DFT results

r²SCAN+rVV10 predicts that the barium platinum antimonide Ba3Pt4Sb4 in Immm, no. 71 has a plasma frequency of 3.14 eV, a rms Fermi velocity of 5.68 ×10⁵ m/s, a resistivity times mean free path of 30.7 ×10⁻¹⁶ Ω m², a lowest plasma frequency of 1.93 eV, a highest plasma frequency of 4.03 eV and a resistivity times mean free path along best axis of 21.5 ×10⁻¹⁶ Ω m².

DFT-r2SCAN gives TiRhAl in P63/mmc a plasma frequency of 3.71 eV, a rms Fermi velocity of 4.39 ×10⁵ m/s, a resistivity times mean free path of 16.8 ×10⁻¹⁶ Ω m², a lowest plasma frequency of 3.09 eV, a highest plasma frequency of 3.99 eV and a resistivity times mean free path along best axis of 14.3 ×10⁻¹⁶ Ω m².

DFT-r2SCAN predicts that V6Mo5Fe intermetallic in Immm, no. 71 has a plasma frequency of 5.83 eV, a rms Fermi velocity of 5.46 ×10⁵ m/s, a resistivity times mean free path of 8.51 ×10⁻¹⁶ Ω m², a lowest plasma frequency of 5.38 eV, a highest plasma frequency of 6.40 eV and a resistivity times mean free path along best axis of 7.33 ×10⁻¹⁶ Ω m².

DFT-r2SCAN predicts that Ti2VAg intermetallic in P4/mmm, no. 123 has a plasma frequency of 3.80 eV, a rms Fermi velocity of 3.60 ×10⁵ m/s, a resistivity times mean free path of 13.1 ×10⁻¹⁶ Ω m², a lowest plasma frequency of 3.70 eV, a highest plasma frequency of 4.00 eV and a resistivity times mean free path along best axis of 11.9 ×10⁻¹⁶ Ω m².

DFT-r2SCAN gives TaPd2Au2 intermetallic in C2/m, no. 12 a plasma frequency of 3.69 eV, a rms Fermi velocity of 5.21 ×10⁵ m/s, a resistivity times mean free path of 19.9 ×10⁻¹⁶ Ω m², a lowest plasma frequency of 3.32 eV, a highest plasma frequency of 4.08 eV and a resistivity times mean free path along best axis of 16.6 ×10⁻¹⁶ Ω m².

DFT-r2SCAN predicts that Ti2AuGa2 intermetallic in P4/mbm, no. 127 has a plasma frequency of 2.27 eV, a rms Fermi velocity of 2.95 ×10⁵ m/s, a resistivity times mean free path of 29.1 ×10⁻¹⁶ Ω m², a lowest plasma frequency of 1.72 eV, a highest plasma frequency of 3.10 eV and a resistivity times mean free path along best axis of 15.9 ×10⁻¹⁶ Ω m².

DFT-r2SCAN gives Sc4Mg5In intermetallic in C2/m, no. 12 a plasma frequency of 3.02 eV, a rms Fermi velocity of 3.50 ×10⁵ m/s, a resistivity times mean free path of 20.4 ×10⁻¹⁶ Ω m², a lowest plasma frequency of 2.86 eV, a highest plasma frequency of 3.20 eV and a resistivity times mean free path along best axis of 19.1 ×10⁻¹⁶ Ω m².

DFT-r2SCAN gives the praseodymium palladium germanide Pr2Pd3Ge5 in Ibam, no. 72 a plasma frequency of 3.09 eV, a rms Fermi velocity of 4.64 ×10⁵ m/s, a resistivity times mean free path of 27.1 ×10⁻¹⁶ Ω m², a lowest plasma frequency of 2.46 eV, a highest plasma frequency of 3.45 eV and a resistivity times mean free path along best axis of 22.4 ×10⁻¹⁶ Ω m².

DFT-r2SCAN predicts that Mg14SiBi in Amm2 has a plasma frequency of 5.19 eV, a rms Fermi velocity of 7.97 ×10⁵ m/s, a resistivity times mean free path of 15.5 ×10⁻¹⁶ Ω m², a lowest plasma frequency of 4.99 eV, a highest plasma frequency of 5.34 eV and a resistivity times mean free path along best axis of 14.6 ×10⁻¹⁶ Ω m².

r²SCAN+rVV10 gives the manganese niobium sulfide MnNbS4 in P2/m, no. 10 a plasma frequency of 2.66 eV, a rms Fermi velocity of 3.96 ×10⁵ m/s, a resistivity times mean free path of 29.4 ×10⁻¹⁶ Ω m², a lowest plasma frequency of 1.19 eV, a highest plasma frequency of 3.37 eV and a resistivity times mean free path along best axis of 19.2 ×10⁻¹⁶ Ω m².

r²SCAN+rVV10 gives Yb3Cu2O4Br2 in I4/mmm, no. 139 a plasma frequency of 2.13 eV, a rms Fermi velocity of 1.27 ×10⁵ m/s, a resistivity times mean free path of 32.9 ×10⁻¹⁶ Ω m², a lowest plasma frequency of 0.07 eV, a highest plasma frequency of 2.61 eV and a resistivity times mean free path along best axis of 22.0 ×10⁻¹⁶ Ω m².

DFT-r2SCAN gives the scandium tantalum nitride Sc4TaN5 in Immm, no. 71 a plasma frequency of 4.48 eV, a rms Fermi velocity of 6.97 ×10⁵ m/s, a resistivity times mean free path of 17.8 ×10⁻¹⁶ Ω m², a lowest plasma frequency of 2.23 eV, a highest plasma frequency of 5.71 eV and a resistivity times mean free path along best axis of 11.8 ×10⁻¹⁶ Ω m².

DFT-r2SCAN predicts that Rh2NiSi in Fm-3m has a plasma frequency of 1.90 eV, a rms Fermi velocity of 1.77 ×10⁵ m/s and a resistivity times mean free path of 27.9 ×10⁻¹⁶ Ω m².

DFT-r2SCAN predicts that Mn3CoRh12 in P4/mmm has a plasma frequency of 4.53 eV, a rms Fermi velocity of 3.25 ×10⁵ m/s, a resistivity times mean free path of 8.57 ×10⁻¹⁶ Ω m², a lowest plasma frequency of 3.77 eV, a highest plasma frequency of 4.86 eV and a resistivity times mean free path along best axis of 7.57 ×10⁻¹⁶ Ω m².

DFT-r2SCAN predicts that Y2Cu2Sn3 intermetallic in Cmcm, no. 63 has a plasma frequency of 2.79 eV, a rms Fermi velocity of 4.88 ×10⁵ m/s, a resistivity times mean free path of 34.5 ×10⁻¹⁶ Ω m², a lowest plasma frequency of 1.93 eV, a highest plasma frequency of 3.27 eV and a resistivity times mean free path along best axis of 24.1 ×10⁻¹⁶ Ω m².

DFT-r2SCAN predicts that the yttrium zinc carbide Y6Zn23C in Fm-3m, no. 225 has a plasma frequency of 3.60 eV, a rms Fermi velocity of 5.08 ×10⁵ m/s and a resistivity times mean free path of 21.4 ×10⁻¹⁶ Ω m².